r2SCAN run on B solute at the CSL-matched Mo(110)‖Ru(0001) interface, most stable interstitial site, one solute atom per 1.05 nm², matched at 15:16 surface cells, rotated by 24.7°, Ru strained by 3% and 0.9% (remark: not checked against measurements; an idealized interface, with no sites tried inside the Ru) finished: segregation energy with respect to the interstitial solute in bulk Mo (negative if bound) = -1.99 eV
harmonic transition-state theory on r2SCAN+rVV10//rev-vdW-DF2 run on the reaction SiH2OC(CH3)(CHC(CH3)(O))* → acac* + SiH2* on Mo(321), acac: acetylacetonate (remark: the same calculation in rev-vdW-DF2 missed its lab check on barriers) finished: lg(k_fwd/s⁻¹) at 200 °C = 5.9, lg(k_fwd/s⁻¹) at 300 °C = 7.3, lg(k_fwd/s⁻¹) at 400 °C = 8.3, common logarithm of the rate constant of the back reaction in s⁻¹ per site, at 300 °C and unit coverages = 1.6
PBEsol run on Si(100)-(2×1), with one H on each dimer atom, band of the Si-Cl stretch of Cl bonded to Si (mixed with the motion of the slab's own bonds; one mode per cell) at the reacting site after the step Si-H* + HfCl4 → Si-Cl* + HfHCl3, 1.2 nm² cell (remark: not checked against measurements; the product may have lower forms) finished: infrared intensity per cell for polarization perpendicular to the surface = 24 km/mol
scalar-relativistic r2SCAN run on neutral Ca atom interacting with a neutral Ga atom in vacuum, lowest electronic state found finished: energy of the next electron configuration found above the lowest at 0.9 Å separation = 0.45 eV, energy of the next electron configuration found above the lowest at 1.1 Å separation = 0.48 eV, energy of the next electron configuration found above the lowest at 1.2 Å separation = 0.64 eV, energy of the next electron configuration found above the lowest at 1.3 Å separation = 0.57 eV, energy of the next electron configuration found above the lowest at 1.4 Å separation = 0.43 eV, energy of the next electron configuration found above the lowest at 1.5 Å separation = 0.27 eV
RPBE run on [11̄0](3 3 10) symmetric tilt grain boundary in C11b-type MoSi₂ (remark: not checked against measurements) finished: interfacial work of separation = 2.81 J/m^2
BEEF-vdW on rescaled rev-vdW-DF2 geometries run on N-substituted Al₃Ta(110) (Al-terminated, one Al → N, site depth 5.3 Å), N relaxes off the site (remark: the same calculation in rev-vdW-DF2 missed its lab check on pure metals) finished: E_subst for N replacing Al, with μ(N) = E(NH₃, gas) − (3/2)E(H₂, gas) and μ(Al) = E(solid Al) per atom = 2.66 eV
rev-vdW-DF2 run on surface-bound SiH₂CH₃ on silicon-terminated tetragonal WSi₂(112) (remark: this method missed its lab check; some starts fell apart, so it may be short-lived) finished: formation energy relative to CH₄(g), SiH₄(g) and H₂(g) = -0.67 eV
scalar-relativistic LDA run on neutral Br atom interacting with a neutral Mo atom in vacuum, lowest electronic state found, head-on collision, by centre-of-mass energy (remark: not checked against measurements) finished: apsis of the collision at 1 eV = 1.816 Å, apsis of the collision at 3 eV = 1.749 Å, apsis of the collision at 10 eV = 1.602 Å, apsis of the collision at 30 eV = 1.396 Å, apsis of the collision at 100 eV = 1.131 Å, apsis of the collision at 300 eV = 0.882 Å
HSE06 ΔSCF run on Si₃N₄/GaN(11̄00) interface, N atom (bonded to 2 Si at 1.69 to 1.72 Å and 1 Ga at 1.91 Å; 0.9 Å into the amorphous Si3N4 from the interface) in a stack (remark: atoms' shifts narrowly missed their lab check; one small model of the interface; includes this model's interface dipole) finished: nitrogen 1s binding energy minus its average over the interior of the GaN = -0.83 eV
RPBE on r2SCAN geometries run on TiC (titanium(IV) carbide) [Fm3̄m, no. 225], gold substituting for titanium (AuTi), rich limits set by the pure elements or spontaneous vacancies, ignoring other compounds (remark: not checked against measurements) finished: E_sol(Au), Ti-rich, μ_Au = E_bulk(Au) = 5.60 eV, E_sol(Au), C-rich, μ_Au = E_bulk(Au) = 5.10 eV
r2SCAN ΔSCF on r2SCAN+rVV10 geometries run on clean (100) surface of TiN, Cl atom (bonded to Ti of the surface) of reacted SiHCl3 (split into Cl2HSi (on Ti) and Cl (on Ti)), coverage 0.86 per nm² (remark: not checked against measurements; other products may be lower) finished: BE(Cl 2p3/2) + Φ(adsorbate-free surface) − BE(Cl 2p3/2, Cl bonded to Si in SiHCl₃ gas) = -5.86 eV, initial-state part of BE(Cl 2p3/2) + Φ(adsorbate-free surface) − BE(2p3/2 of Si-bonded Cl in SiHCl₃ gas) = -3.23 eV, electronic relaxation part of the work-function-corrected chlorine 2p3/2 XPS shift vs. Cl attached to Si in SiHCl₃ vapour (Φ of the adsorbate-free surface added) = -2.63 eV
r2SCAN+rVV10 run on NH3 adsorbed on bare GaSb(110), coverage 0.63 per nm², intact finished: Bader charge on the adsorbate (net, positive for electron loss) = 0.09 e, vacuum level shift ΔE_vac due to adsorption = -0.41 eV
PBEsol run on rutile-phase TiO₂ containing 1 Mg in place of Ti and 1 vacant O site per 16 formula units, lowest arrangement found, stress-free, space group Cm, the ideal rutile cell's axes a ≤ b (remark: not checked against measurements; the cell is polar, so this may be a frozen ferroelectric's response; undoped rutile TiO2 comes out much too soft; includes local shifts around the defects) finished: P_ion (formal charges) = 13.3 μC/cm2
CCSD(T)//ωB97X-D3(BJ) run on gaseous PtBr3, name: platinum tribromide (remark: not checked against measurements) finished: vertical IP = 9.67 eV, adiabatic ionization energy = 9.65 eV, vertical EA = 3.97 eV, AEA = 4.12 eV, vertical electron detachment energy of the anion = 4.18 eV
r2SCAN-D4//PBE0-D3(BJ) run on gas-phase reaction InH2(OiPr) → InH + iPrOH (remark: not checked against measurements) finished: ΔH‡ (298 K), one step = 162.2 kJ/mol
HSE06-D3//r2SCAN+rVV10 run on Si₂H₆ adsorbed on the hydroxylated monoclinic ZrO₂ (1̄11) surface (4.5 bridging OH/nm²), coverage 0.75 per nm², intact (remark: not checked against measurements; a bond of the surface opens) finished: electronic adsorption energy ΔE_ads, exothermic negative = -1.18 eV